BEEF-vdW run on ScPtCu (space group I4mm), (100) surface, 8.4 Å film finished: vacuum work function = 3.99 eV
PET-OMAD-S (machine-learned potential) run on TiCu2Al (space group Fm-3m), tin-for-aluminum substitution (Sn_{Al}), 1 in 8 finished: substitution energy E_sub = 0.71 eV
GW (G0W0 from r²SCAN) run on aluminium sulphide (space group C2/m) finished: calculated bandgap energy = 2.99 eV; vs experiment: Al2S3 (α, P61): band gap 4.1 eV (300 K)
BEEF-vdW run on SnSi3C2Ge2 (space group Pm), neutral missing silicon atom (v_{Si}) (site 5 of 6), 32-atom cell finished: density of states N(E) averaged over approximately EF ± 0.4 eV = 0.202 states/eV per atom
vdW-DF3-opt1 run on ScHfZrZn3 (space group I4/mmm) finished: density of states N(E) averaged over approximately EF ± 0.4 eV = 0.736 states/eV per atom
DFT (r2SCAN) run on AgBi2S3F (space group P2_1/m) finished: mean atomic volume = 21.8 A^3/atom
r²SCAN+D3(BJ) run on NbMoS3Se (space group Cm), Bi substituting for Se (next to 3 Mo), 1 in 6 finished: substitution energy E_sub = 1.98 eV
DFT (r2SCAN) run on Au3Ag7Ga (space group P3), nickel-for-silver substitution (Ni_{Ag}) (next to 7 Ag, 2 Au and 2 Ga), 1 in 21 finished: substitution energy E_sub = 0.49 eV
SOGGA run on ScTi3Co4Ni4 (space group Cm) finished: density of states N(E) averaged over approximately EF ± 0.4 eV = 1.278 states/eV per atom, spin polarisation near the Fermi level = -18.27 %, max. atomic spin moment ms = 0.798 Bohr magnetons
hybrid DFT (HSE06) run on TiTaSi (space group P4/nmm), (101) surface, 9.6 Å film finished: calculated bandgap energy = 0.00 eV
DFT-PBEsol run on Sr2MnTeO6 (space group I4/m) (remark: not the ground state; without LO-TO splitting) finished: maximum zone-center phonon frequency (no LO-TO splitting) = 575 cm-1
DFT-PBEsol run on Ti3Pt4Si4 (space group Immm) finished: B0 = 203 GPa
DFT (r2SCAN) run on TlGe3SbTe5 (space group Cm), selenium-for-tellurium substitution (Se_{Te}) (site 3 of 5), 1 in 15 finished: unit cell dimension a = 7.390 Å, cell length b = 4.266 Å, lattice parameter c = 19.17 Å, average distance from the dopant site to its 6 nearest neighbors = 2.999 Å, relative change in volume per atom = -0.908 %
EV93 run on InSnI3(11-20) surface (space group R-3), 8.0 Å film finished: calculated bandgap energy = 2.06 eV
DFT (r2SCAN) run on Au3Sb2 (space group Ibam) finished: density of states N(E) averaged over approximately EF ± 0.4 eV = 0.398 states/eV per atom
r²SCAN+SOC run on ordered W0.5Mo0.5Ge2 (space group Cmmm), neutral missing tungsten atom (v_{W}), 36-atom cell, from the pure elements finished: ΔEf = 1.57 eV